Within HSE06 hybrid DFT, a Br(Se) center in ZnMgSe2 (No. 115) (ordered alloy) (remark: this method missed its lab check) is found to have a highest stable charge of 1 e and a lowest stable charge of 0.00 e.

Within HSE06 hybrid DFT, a Mn(Al) center in Al4Sb3As (No. 215) (ordered alloy) (remark: this method missed its lab check) is found to have a highest stable charge of 0.00 e and a lowest stable charge of -1 e.

Within DD-RSH-CAM, B on Mg's site in MgZnO2 (Pmc21) (an ordered alloy) (remark: a further charge may be stable; this method missed its lab check) is found to have a highest stable charge of 1 e and a lowest stable charge of 0.00 e.

Within DD-RSH-CAM, Pd on Ge's site in alpha-GeSe (Pnma) (remark: a further charge may be stable) is found to have a highest stable charge of 0.00 e and a lowest stable charge of -2 e.

Within HSE06 hybrid DFT, an O(i) center in clausthalite (PbSe) (remark: a further charge may be stable; a lower state may be missing; this method missed its lab check) is found to have a highest stable charge of 0.00 e and a lowest stable charge of -2 e.

Within r2SCAN with HSE06 band edges, a Sr(B) center in zinc-blende BP (No. 216) (remark: this method missed its lab check) is found to have a highest stable charge of 1 e and a lowest stable charge of -1 e.

Within DD-RSH-CAM, a Ca(Ti) center in tetragonal perovskite TiBaO3 (remark: the perfect host is probably unstable at 0 K; a further charge may be stable) is found to have a highest stable charge of 0.00 e and a lowest stable charge of -2 e.

A Zn(Al) center in Al2MgO4 spinel was studied in r2SCAN with HSE06 band edges (remark: a further charge may be stable; this method missed its lab check), where its highest stable charge equals 0.00 e and its lowest stable charge equals -1 e.

A Pd(i) center in ZrHfO4 (No. 65) was studied in DD-RSH-CAM (remark: a further charge may be stable; a lower state may be missing; this method missed its lab check), where its highest stable charge equals 4 e and its lowest stable charge equals -2 e.

Within HSE06 hybrid DFT, a Mo(i) center in AlGa3P4 (No. 215) (ordered alloy) (remark: a lower state may be missing; a further charge may be stable; this method missed its lab check) is found to have a highest stable charge of 2 e and a lowest stable charge of 0.00 e.

A Rh(Zr) center in zircon-type ZrSiO4 was studied in r2SCAN with HSE06 band edges (remark: a further charge may be stable), where its highest stable charge equals 2 e.

A Sb(Ga) center in AlGa7As8 (No. 216) (atomically ordered alloy, substitution at the 4a Wyckoff site, 4 neighbouring As atoms, average site–As distance 2.46 Å) was studied in DD-RSH-CAM (remark: a further charge may be stable), where its highest stable charge equals 2 e and its lowest stable charge equals 0.00 e.